Computed values

With ωB97X-D3(BJ), we obtain for the gas-phase transition state leading from HfCl4 + Si(NH2)4 to Hf(NH2)Cl3 + SiCl(NH2)3 (singlet path; second reactant: a molecular model of an amino group; surface modeled: silicon nitride) (remark: another of the model's groups binds in the highest saddle, which may lie too low) an unsigned imaginary frequency ν_i of 100 1/cm, a length of the extra hafnium-nitrogen bond connecting the two reaction partners of 2.30 Å, a Hf-N Mayer bond order (extra bond between the reactants) of 0.52 and a sum of Hirshfeld atomic charges Σq over the fragment from reactant 1 of -0.23 e. Calculations on the gas-phase dissociation MoCpMe⁺ → MoCp + CH3⁺ with ωB97M-V//ωB97X-D3(BJ) (remark: not checked against measurements) yield a dissociation energy D_0 of 6.61 eV. With r2SCAN, we obtain for m-ZrO2 (P21/c) (film constrained in plane to the (001) net of the polar phase, biaxially strained by +1%, in its own energetically favored orientation) (remark: not checked against measurements) a total energy relative to the ferroelectric orthorhombic (Pca2_1) film of -46.0 meV per formula unit. Calculations on the system of one H2 molecule and an unsupported graphene layer with a benzene-like C6 unit cut out and each of the 6 rim atoms functionalized with one H with RPBE-D3(0) on r2SCAN+rVV10 geometries (remark: r2SCAN+rVV10 missed its lab check on the few such cases measured; partly strain, at r2SCAN+rVV10's lattice constant) yield an energy at the top of the permeation barrier, measured from the gas-phase level of 0.54 eV and an activation energy for permeation from the physisorbed state of 0.63 eV. Calculations on the cadmium–tin neutral-atom pair in isolation (lowest potential curve found, separated-atom asymptote set to zero) with scalar-relativistic LDA (remark: not checked against measurements) yield a potential energy of interaction with the atoms 0.8 Å apart of 664.7 eV, a potential energy of interaction with the atoms 0.9 Å apart of 418.7 eV, a potential energy of interaction with the atoms 1 Å apart of 271.4 eV, a potential energy of interaction with the atoms 1.1 Å apart of 177.4 eV, a potential energy of interaction with the atoms 1.2 Å apart of 114.2 eV and a potential energy of interaction with the atoms 1.3 Å apart of 73.27 eV. With PBE0-D3(BJ)//ωB97X-D3(BJ), we obtain for the electron-induced fragmentation of gas-phase LuI into I⁺, a neutral lutetium atom and 2 outgoing electrons (remark: not checked against measurements; includes a large, rough spin-orbit shift; an atom's spin-orbit lowering may be too small) a thermodynamic threshold (T = 0 K) of 14.31 eV. With PBE0-D3(BJ), we obtain for the gas-phase reaction Hf(NMe2)4(OMe2) → Hf(NMe2)4 + Me2O (remark: not checked against measurements) a BDE at 298 K of 35.5 kJ mol⁻¹ and a reaction entropy at a temperature of 298 K and a pressure of 1 bar of 184 J/(mol K). Calculations on a 3-layer stack of MoSe2 in AbA BcB CaC stacking (sites lettered from the bottom, anions in capitals, doped by two symmetric gates, carriers at 300 K, atoms held fixed, steps are vacuum above minus below, each extrapolated to the plane midway between the outermost atoms) with LDA (remark: the same calculation in r2SCAN+rVV10 missed its lab check) yield a potential jump when doped with 3×10¹³ h⁺/cm² of -83.2 mV, a potential jump when doped with 1×10¹³ h⁺/cm² of -117.9 mV, a potential jump when doped with 0.3×10¹³ h⁺/cm² of -132.4 mV, an electrostatic potential step without doping of -139.0 mV, a potential step at an electron density of 0.3×10¹³ cm⁻² of -130.0 mV and a potential step at an electron density of 1×10¹³ cm⁻² of -110.7 mV. With r2SCAN+rVV10, we obtain for monoclinic (P21/c) ZrO2 with Gd on 6.25% and Ti on 3.12% of cation sites and compensating vacancies on 1.56% of O sites (zero external stress, random alloy modelled by one Zr29Gd2TiO63 SQS) (remark: not checked against measurements) a short lattice constant of the pseudocubic cell of 5.160 Å, an intermediate pseudo-cubic cell parameter of 5.236 Å and a longest cell edge in the pseudocubic setting of 5.303 Å. Calculations on one H atom on free-standing monolayer h-BN with a four-atom hole (one N and its three neighbours) whose 6 rim atoms are replaced by O (transition-state structure for through-plane transport) with r2SCAN+rVV10 yield a distance from the centre plane of the sheet of 0.00 Å, an AIM atomic charge q(H) of 0.02 e, a magnetic moment in the PAW sphere of H of 0.39 μB, a minimum guest-to-sheet hydrogen–oxygen distance r_min of 2.55 Å, a minimum guest-to-sheet hydrogen–boron distance r_min of 2.92 Å and a largest shift in position of a sheet atom of 0.01 Å. With optB88-vdW//rev-vdW-DF2, we obtain for the reaction Co(EtCp)* → Co(cyclo[C(CHCH3)CHCHCHCH])* + H* on Al/Co-terminated CoAl(110) (remark: this method puts whole depositions too far uphill; the program warned about an electronic state) a reaction energy at infinite separation of the adsorbed species of 0.00 eV. Calculations on an antiparallel bilayer of HfSe2 sliding from AbC AcB to AbC BaC stacking (at -2% biaxial strain, sites lettered from the bottom, anions in capitals) with r2SCAN+rVV10 (remark: not checked against measurements) yield a shear domain wall energy (Frenkel-Kontorova model) of 0.680 eV/nm, a line energy of a tensile domain wall in the Frenkel-Kontorova model of 1.087 eV/nm and a tensile domain wall width (Frenkel-Kontorova model) of 7.62 nm.